Simulation summary

[DFT-HSE06] cubic YTl2LiCl6 [Fm-3m, #225]: calculated least direct gap = 5.33 eV
[DFT-r2SCAN] LiNiH3 [Pm-3m]: formation energy = -0.29 eV/atom
[DFT-HSE06] Ba2B3S6Br [P-6]: electronic permittivity = 3.40, lowest optical vibration at Γ = 42 cm⁻¹, highest vibration at Γ, with the longitudinal shift = 974 cm⁻¹
[DFT-r2SCAN] tetragonal Al4Ca [I4/mmm, #139]: plasma energy in r2SCAN = 4.66 eV, resistivity at 300 K of a square wire 8 nm wide in r2SCAN = 35.2 μΩ cm, phonon-limited resistivity at 77 K by Ziman's formula in r2SCAN = 3.89 μΩ cm, rise of the phonon-limited resistivity with temperature at 300 K in r2SCAN = 0.365 % per K, Drude lifetime of the electrons at 300 K in r2SCAN = 9.7 fs, ratio of the highest to the lowest resistivity by direction in r2SCAN = 2.6
[r²SCAN+rVV10] monoclinic Be2LiNaF6 [C2/c, #15] (remark: without LO-TO splitting): highest zone-center phonon = 968 cm-1
[DFT-r2SCAN] tetragonal Sn2CuLi5 [I-42d, #122]: volume = 16.5 Å³/atom
[DFT-r2SCAN] Pb2ScSbO6 [R3]: electron effective mass = 0.40 m_e
[r²SCAN+rVV10] rhombohedral Sn2CeLi4 [R-3m, #166]: magnetic moment = 0.00 μB/atom
[anisotropic Eliashberg theory in PBEsol] cubic Be2CuLi [Fm-3m, #225]: superconducting temperature by anisotropic Eliashberg theory = 1.5 K
[DFT-r2SCAN] orthorhombic In2PdCa [Cmcm, #63]: density = 6.87 g/cm³, energy above competing phases = -42 meV/atom, cohesive energy = 3.46 eV/atom, states at Fermi level = 0.39 per eV per atom
[PBEsol, from the optical spectrum] MgPdZn [P4/nmm], wavelength: 800, thickness: 10: plasma energy of the free electrons = 6.63 eV
[DFT-r2SCAN] tetragonal AlZr2 [I4/mcm, #140]: formation energy = -0.36 eV/atom
[r²SCAN+rVV10] monoclinic GaB2F7 [Cm, #8]: formation energy = -2.79 eV/atom
[r²SCAN+rVV10] ZnB2Se4 [I-4]: Fröhlich coupling α of the electrons = 0.29, binding of the electrons' large polaron = 10.5 meV, Fröhlich coupling α of the holes = 0.50, binding of the holes' large polaron = 18.2 meV, mean energy of the longitudinal polar phonons = 36 meV, static permittivity behind the polarons = 8.9
[DFT-PBEsol] tetragonal Ga5Pt3As [I-4m2, #119], wavelength: 633, thickness: 10: least plasma energy over polarisations = 5.37 eV, reflectance at 633 nm = 68 %, plasmonic quality −ε1/ε2 at 633 nm = 0.74, lightness L* = 82, redness a* = 2, yellowness b* = 9
[DFT-r2SCAN] beta-cadmium oxalate: electronic permittivity = 3.00
[r²SCAN+rVV10, averaged at 300 K] tetragonal Bi3PtNi2Sc3 [I-4m2, #119]: mean hole mass = 0.36 mₑ
[DFT-HSE06] tetragonal CuThPO [P4/nmm, #129]: formation energy = -2.13 eV/atom
[r²SCAN+rVV10] CsGa7 [R-3m]: magnetic moment = 0.00 μB/atom
[DFT-r2SCAN] orthorhombic Sn4NiBa [Cmcm, #63]: density = 7.26 g/cm³, cohesive energy = 3.63 eV/atom, states at Fermi level = 0.495 per eV per atom
[DFT-r2SCAN] Zr4N3S [P63/mmc]: magnetic moment = 0.00 μB/atom
[DFT-r2SCAN] trigonal Bi2GaAu3 [P3m1, #156]: density = 12.33 g/cm³, energy above competing phases = 84 meV/atom, cohesive energy = 2.94 eV/atom, states at Fermi level = 0.41 per eV per atom
[r²SCAN+rVV10] monoclinic CaTeBrF [P2_1/m, #11]: volume = 24.1 Å³/atom
[DFT-HSE06] PbLa2Se4 [I-42d]: calculated least direct gap = 2.54 eV, calculated band gap with spin-orbit coupling = 2.13 eV [lab value: PbLa2Se4 (I-43d): band gap = 1.26 eV (p-type)]
[DFT-r2SCAN] monoclinic RuPSe [P2_1/c, #14]: calculated band gap = 1.40 eV
[DFT-PBEsol] tetragonal InHg2LiTe4 [I-42m, #121]: electronic permittivity = 10.96, lowest optical vibration at Γ = 25 cm⁻¹, highest vibration at Γ, with the longitudinal shift = 325 cm⁻¹, mean Born charge of In = 2.73 e, largest principal refractive index = 3.32
[DFT-r2SCAN] cubic palladium phosphide sulfide (PdPS) [P2_13, #198]: width of the hyperbolic range of photon energy = 0.00 eV, chroma C* = 11, lightness L* = 67, redness a* = 2, yellowness b* = -11, least plasma energy over polarisations = 2.89 eV
[r²SCAN+rVV10] monoclinic NaSi2P5 [C2/m, #12]: magnetic moment = 0.00 μB/atom
[vdW-DF3-opt2] orthorhombic CdBiO2I [Cmc2_1, #36]: density = 6.98 g/cm³, energy above competing phases = 20 meV/atom
[DFT-r2SCAN] trigonal K2GeI6O18 [P3, #143]: formation energy = -0.67 eV/atom
[r²SCAN+rVV10] Pb5Te4Se [R-3m]: density = 8.16 g/cm³, energy above competing phases = 5 meV/atom, cohesive energy = 3.34 eV/atom
[strained cells' stresses (r²SCAN)] cubic Sc4C3 [I-43d, #220], temperature: 600, bands: hse06, carriers: electrons, doping: 19: longitudinal modulus, as AMSET was given it = 212 GPa